First-principles data

A C atom (bonded to 3 C and Ir) of intact adsorbed (1,5-cyclooctadiene)(ethylcyclopentadienyl)iridium on O-covered Ir(111) (0.25 ML, fcc sites, 2×2) (surface coverage 0.98 nm⁻²) was studied in r²SCAN+rVV10, where its shortest bond length C-C equals 1.41 Å, its longest bond length C-C equals 1.49 Å, its bond length C-Ir equals 2.37 Å and its height above the adsorbate-free surface's top heavy atom equals 2.9 Å. Within r²SCAN+rVV10, a surface C atom (bonded to 3 C, and to Si of the adsorbate; 0.2 Å above the adsorbate-free surface's top heavy atom) beside reacted SiMe3Cl (split into C2H6ClSi (on C) and CH3 (on C)) on bare diamond(100), with symmetric dimers (2×1) (coverage 0.99 per nm²) (remark: other products may be lower) is found to have a shortest bond length C-C of 1.55 Å, a longest bond length C-C of 1.66 Å and a bond length C-Si (to the adsorbate) of 1.96 Å.